Calculated properties

Compound, Symmetry, System, Method, Electron affinity χ [eV]
Sn2S3Se, P-1, "freestanding sheet, 1 monolayer", LDA, 5.51
Y3Sc2AlN6(010) surface, C2/m, 9.8 Å thin film, r2SCAN, 1.75
PbAt2, R-3m, "freestanding sheet, 2 layers thick", PBEsol, 4.00
scandium sesquisulfide(010) surface, Fddd, 10.3 Å thin film, r2SCAN, 4.31
MgHfNi2Bi2(110) surface, I-42d, 4.4 Å thin film, HISS, 3.60
Sr5Sn2(001) surface, C2/c, 8.4 Å thin film, vdW-DF-C09, 1.96
Na2Nb2Se3S, P3m1, "(11-20) surface, 5.2 Å film", WC, 4.07
ZnSi2O5(001) surface, Cmcm, 9.7 Å thin film, r2SCAN, 3.87